Calculated properties

We ran r²SCAN+rVV10//rev-vdW-DF2 on the reaction Ru(EtCp)(dmpd)* → Ru(CH3C(CH)CHC(CH2)CH3)(EtCp)* + H* on Ru(0001) precovered with 1.3 dmpd per nm² (1.59 nm² cell, dmpd: 2,4-dimethylpentadienyl) (remark: the same calculation in rev-vdW-DF2 missed its lab check on clean surfaces' barriers; it binds differently on the clean surface) and found that its energy of the transition state less that on the clean surface, both relative to the gas is 0.68 eV.